{"formula": "orthorhombic SrLaCuSe3", "sg": "Pnma, No. 62", "xc": "r2SCAN+rVV10", "density-of-states mass of conduction electrons [m0]": 0.77, "effective density of states for electrons at T = 300 K [cm^-3]": 1.7e+19, "splitting between the lowest and second-lowest conduction bands [eV]": 0.26, "effective mass of a hole (m*_h) [m0]": 1.0, "m_dh* [m0]": 1.0, "VB effective density of states at 300 K [cm^-3]": 2.7e+19}
{"formula": "C24H34Cl4N2O4Ti", "sg": "P-1", "xc": "r2SCAN+rVV10", "density-of-states mass of conduction electrons [m0]": 5.6, "effective density of states for electrons at T = 300 K [cm^-3]": 3.3e+20, "splitting between the lowest and second-lowest conduction bands [eV]": 0.00, "effective mass of a hole (m*_h) [m0]": 11, "m_dh* [m0]": 9.2, "VB effective density of states at 300 K [cm^-3]": 7e+20}
{"formula": "PbPo", "sg": "Fm-3m", "xc": "r2SCAN+rVV10", "density-of-states mass of conduction electrons [m0]": 0.30, "effective density of states for electrons at T = 300 K [cm^-3]": 4.2e+18, "splitting between the lowest and second-lowest conduction bands [eV]": 0.75, "effective mass of a hole (m*_h) [m0]": 0.15, "m_dh* [m0]": 0.53, "VB effective density of states at 300 K [cm^-3]": 9.8e+18}
{"formula": "monoclinic Al10Si2O19", "sg": "Pm, No. 6", "xc": "r2SCAN meta-GGA", "density-of-states mass of conduction electrons [m0]": 0.79, "effective density of states for electrons at T = 300 K [cm^-3]": 1.8e+19, "splitting between the lowest and second-lowest conduction bands [eV]": 1.02, "effective mass of a hole (m*_h) [m0]": 4.8, "m_dh* [m0]": 6.5, "VB effective density of states at 300 K [cm^-3]": 4.2e+20}
{"formula": "monoclinic LaAlGeO5", "sg": "C2/c, No. 15", "xc": "r2SCAN meta-GGA", "density-of-states mass of conduction electrons [m0]": 0.44, "effective density of states for electrons at T = 300 K [cm^-3]": 7.2e+18, "splitting between the lowest and second-lowest conduction bands [eV]": 0.70, "effective mass of a hole (m*_h) [m0]": 3.9, "m_dh* [m0]": 6.2, "VB effective density of states at 300 K [cm^-3]": 3.9e+20}
{"formula": "cubic Sr2ScTaO6", "sg": "Fm-3m, No. 225", "xc": "r2SCAN meta-GGA", "density-of-states mass of conduction electrons [m0]": 1.9, "effective density of states for electrons at T = 300 K [cm^-3]": 6.3e+19, "splitting between the lowest and second-lowest conduction bands [eV]": 0.00, "effective mass of a hole (m*_h) [m0]": 2.0, "m_dh* [m0]": 5.8, "VB effective density of states at 300 K [cm^-3]": 3.5e+20}
{"formula": "rhombohedral Li3Y3ZrSe8", "sg": "R-3m, No. 166", "xc": "r2SCAN meta-GGA", "density-of-states mass of conduction electrons [m0]": 0.71, "effective density of states for electrons at T = 300 K [cm^-3]": 1.5e+19, "splitting between the lowest and second-lowest conduction bands [eV]": 0.07, "effective mass of a hole (m*_h) [m0]": 0.85, "m_dh* [m0]": 2.5, "VB effective density of states at 300 K [cm^-3]": 9.9e+19}
{"formula": "C7H11NO5", "sg": "P-1", "xc": "r2SCAN+rVV10", "density-of-states mass of conduction electrons [m0]": 9.4, "effective density of states for electrons at T = 300 K [cm^-3]": 7.2e+20, "splitting between the lowest and second-lowest conduction bands [eV]": 0.39, "effective mass of a hole (m*_h) [m0]": 9.2, "m_dh* [m0]": 12, "VB effective density of states at 300 K [cm^-3]": 1e+21}